Calculated properties

[GGA-PBEsol] cubic Cu (space group No. 225), cobalt as a solute on the (111) face, Co dopant occupying a surface Cu lattice site in the middle of the terrace, one dopant per 7.6 Å step length, non-reconstructed (332) vicinal slab, 11.7 Å terraces, close-packed B-step with a triangular microfacet: Co magnetic moment = 1.3 μB
[r²SCAN] hexagonal Hf (space group No. 194), cobalt on a hafnium site at an I2-type (0001) stacking fault: m_Co at the fault-plane nearest site = 1.97 μB, m_Co away from the fault (bulk-like site) = 1.64 μB